Simulation summary

A top Zn atom (originally bonded to 4 F and 1 O) carrying 1 I (the surface has 1 F fewer) on fluorinated ZnO(10-10) in the wurtzite structure, 11.9×10¹⁴ F/cm² (surface unit cell of 1.34 nm²) was studied in r2SCAN+rVV10 (remark: the surface is metastable, as it has a lower form), where its Zn Bader charge equals 1.27 e, its outward displacement of the Zn atom equals 0.07 Å, its minimum bond length of the Zn atom to the surface equals 1.95 Å and its number of surface atoms still bonded to the Zn atom equals 3.